clean Cu(111) compared with amorphous SiO₂ with an OH density of 4.1 nm⁻², initial uptake of tetrakis(ethylmethylamido)hafnium after the inhibitor (dimethylamino)trimethylsilane (100 Pa; a layer with a one-molecule gap in each cell wherever it stays), precursor pressure of 10 Pa / transition-state theory on optB88-vdW//r2SCAN+rVV10 (no better than guessing on published processes) (remark: r2SCAN+rVV10 missed its lab check on sticking probabilities; first steps on ideal surfaces, not a film's selectivity; one patch of a glass that a learned potential made; the slab has a lower form; this approach missed its lab check on selectivity; uptake on Cu(111) may be too high; uptake on SiO2 is rough) / log10[uptake rate on Cu(111) / uptake rate on SiO₂] at 150 °C: 3.9 / log10[uptake rate on Cu(111) / uptake rate on SiO₂] at 250 °C: 5.4